Computed values

Tm2Mo2O7 [P1] by r2SCAN+U (remark: 4f moments left out) -> total magnetic moment per atom 0.00 μ_B/atom
Nb8MoC9 [I4/mmm] by DFT (r2SCAN) -> total magnetic moment per atom 0.00 μ_B/atom